Simulation summary

4H-SiC (#186), interstitial sodium atom (Na$_\text{i}$), 4H polytype, +1 charge state, defect concentration 1×10²⁰ cm⁻³, free-carrier scattering neglected, directionally averaged by PBEsol (partly with r2SCAN force constants) + T-matrix and Boltzmann transport (remark: the same calculation in r2SCAN missed its lab check on dopants that give free carriers; the defect's scattering is probably a little low; from a small supercell, whose images affect the defect strongly) => lattice thermal conductivity at 300 K (with only the defect's force-constant change, as if it had no mass) 315 W/(m K)